First-principles data

r²SCAN+rVV10 with HSE06 band edges run on CuYBaTe₂Se (space group #63) finished: p type limit above valence band = -0.30 eV, n type limit below conduction band = 0.33 eV
r²SCAN with HSE06 band edges run on AlScN₂ (space group #26) finished: p type limit above valence band = 0.77 eV, n type limit below conduction band = -0.19 eV
r²SCAN with HSE06 band edges run on Ca₄SiN₄ (space group #14) finished: p type limit above valence band = 0.50 eV, n type limit below conduction band = -0.72 eV
r²SCAN with HSE06 band edges run on SnZnF₆ (space group #148) (remark: only lower bounds) finished: p type limit above valence band = 0.45 eV
r²SCAN with HSE06 band edges run on Ca4(CN2)N2 (space group Pnma) (remark: only lower bounds) finished: p type limit above valence band = 0.51 eV, n type limit below conduction band = 0.05 eV
r²SCAN+rVV10 with HSE06 band edges run on GaMg₂AgTe₄ (space group #121) finished: p type limit above valence band = 0.53 eV, n type limit below conduction band = 0.75 eV
r²SCAN+rVV10 with HSE06 band edges run on bismuthinite (Bi2S3) (space group Pnma) finished: p type limit above valence band = 0.58 eV, n type limit below conduction band = 0.11 eV
r²SCAN with HSE06 band edges run on AgBS₂ (space group #161) finished: p type limit above valence band = 0.04 eV, n type limit below conduction band = 1.42 eV
r²SCAN with HSE06 band edges run on CuBaSi₂P₃ (space group #11) finished: p type limit above valence band = -0.26 eV, n type limit below conduction band = 0.13 eV
r²SCAN with HSE06 band edges run on Ba2BiSbO6 (space group R-3) finished: p type limit above valence band = 0.17 eV, n type limit below conduction band = 0.90 eV
r²SCAN+rVV10 with HSE06 band edges run on AgYTe₂ (space group #113) finished: p type limit above valence band = -0.14 eV, n type limit below conduction band = 0.58 eV
r²SCAN with HSE06 band edges run on B-type Sc₂O₃ (remark: only lower bounds) finished: p type limit above valence band = 0.97 eV, n type limit below conduction band = -0.31 eV
r²SCAN with HSE06 band edges run on Mg₅SeS₄ (space group #139) finished: p type limit above valence band = 0.26 eV, n type limit below conduction band = 0.10 eV
r²SCAN+rVV10 with HSE06 band edges run on CdMgTe₂ (space group #122) finished: p type limit above valence band = 0.11 eV, n type limit below conduction band = 0.09 eV
r²SCAN with HSE06 band edges run on Ba₃SiO₅ (space group #140) (remark: only lower bounds) finished: p type limit above valence band = 0.52 eV, n type limit below conduction band = 0.73 eV
r²SCAN with HSE06 band edges run on β-TaLi₃O₄ (space group #15) (remark: only lower bounds) finished: p type limit above valence band = 1.60 eV, n type limit below conduction band = 0.69 eV
r²SCAN+rVV10 with HSE06 band edges run on BaS₃ (space group #113) finished: p type limit above valence band = -0.49 eV, n type limit below conduction band = 0.59 eV
r²SCAN with HSE06 band edges run on VNaO₂F₂ (space group #4) finished: p type limit above valence band = 2.51 eV
r²SCAN with HSE06 band edges run on Ti₃PbO₇ (space group #11) finished: p type limit above valence band = 0.85 eV, n type limit below conduction band = 0.48 eV
r²SCAN+rVV10 with HSE06 band edges run on ZnMg₂Te₃ (space group #9) finished: p type limit above valence band = 0.06 eV, n type limit below conduction band = 0.46 eV
r²SCAN with HSE06 band edges run on LaOS (space group #64) (remark: only lower bounds) finished: p type limit above valence band = -0.66 eV, n type limit below conduction band = 0.91 eV
r²SCAN+rVV10 with HSE06 band edges run on In₂Zn₃Se₆ (space group #146) finished: p type limit above valence band = 0.71 eV, n type limit below conduction band = 0.22 eV
r²SCAN+rVV10 with HSE06 band edges run on Cd₄TeSe₃ (space group #160) finished: p type limit above valence band = -0.41 eV, n type limit below conduction band = -0.75 eV
r²SCAN+rVV10 with HSE06 band edges run on MoMgTeO₆ (space group #18) finished: p type limit above valence band = 1.32 eV, n type limit below conduction band = 0.80 eV
r²SCAN+rVV10 with HSE06 band edges run on AgAuCl4 (space group C2/c) finished: p type limit above valence band = -0.33 eV, n type limit below conduction band = 0.10 eV
r²SCAN with HSE06 band edges run on Si₅O₂₅P₆ (space group #148) (remark: only lower bounds) finished: p type limit above valence band = 1.36 eV, n type limit below conduction band = 2.11 eV
r²SCAN with HSE06 band edges run on Cd2(SO4)(OH)2 (space group C2/c) (remark: only lower bounds) finished: p type limit above valence band = 1.23 eV, n type limit below conduction band = 0.11 eV
r²SCAN with HSE06 band edges run on Te₂O₅ (space group #4) finished: p type limit above valence band = 0.99 eV, n type limit below conduction band = 0.10 eV
r²SCAN with HSE06 band edges run on scheelite-type ZnSrF₄ (remark: only lower bounds) finished: p type limit above valence band = 0.31 eV, n type limit below conduction band = 1.63 eV
r²SCAN with HSE06 band edges run on MoSc₆O₁₂ (space group #148) (remark: only lower bounds) finished: p type limit above valence band = 2.14 eV, n type limit below conduction band = 0.32 eV
r²SCAN+rVV10 with HSE06 band edges run on AlTbSr₂Se₅ (space group #36) finished: p type limit above valence band = 0.56 eV, n type limit below conduction band = -0.10 eV
r²SCAN with HSE06 band edges run on WO₃ (space group #14) finished: p type limit above valence band = 1.58 eV, n type limit below conduction band = -0.84 eV